Calculated properties

Crystal	Space group	Case	Theory	Remark	Result
diamond cubic Si	-	Bi substitutional, charge 0, spin 1/2, about Td symmetry, nucleus: Si with 4 Si at 2.35 to 2.36 Å, 5.78 Å from the atom with the most spin, mean of 12 alike	r2SCAN on HSE06 geometries	the cell is far too small for this state	Voronoi spin population of the atom 0.004 electrons
gas-phase protolysis Ti(CH3)2Cp2 + HCl → Ti(CH3)2CpCl + CpH	-	-	ωB97X-D3(BJ)	-	new Ti–Cl bond length in the first product 2.23 Å; MBO(Ti–Cl) for the new bond in the first product 1.08; Hirshfeld charge of Ti in the first product 0.40 e; length of the new hydrogen–carbon bond in the second reaction product 1.11 Å; Mayer bond order (MBO) of the newly formed H–C bond in the second product 0.92
cubic Ni3Si	Pm-3m, No. 221	single additional V atom, occupying a Ni site after displacing its Ni atom	PBEsol on r2SCAN geometries	-	V site moment, m(V) 0 μ_B
cubic AlAs	F-43m, No. 216	[100] tensile test under a steady hydrostatic tensile preload of 2 GPa, otherwise free to deform, stress and strain zeroed after preloading	r2SCAN meta-GGA	-	true stress at 15% elongation 13.8 GPa; true stress at 17.5% elongation 16.0 GPa; true stress at 20% elongation 18.1 GPa; true stress at 22.5% elongation 19.9 GPa; true stress at 25% elongation 21.4 GPa; true stress at 27.5% elongation 22.6 GPa